First-principles data

crystal  symmetry  theory  result
CoTi$_{3}$V$_{2}$(PO$_{4}$)$_{6}$  P1, No. 1  r2SCAN+U  average electron effective mass 16.00 m_e
Sc$_{10}$Ga$_{3}$Bi$_{3}$  P-62m, No. 189  DFT (r2SCAN)  size of the Bi NMR quadrupolar coupling C$_{Q}$ 279 MHz; highest-frequency Bi NQR line 46.5 MHz